DFT results

Crystal	Space group	Method	Net spin moment (with spin-orbit coupling) [μB per formula unit]
Ni3Tl2S2	No. 166	r2SCAN meta-GGA	0.39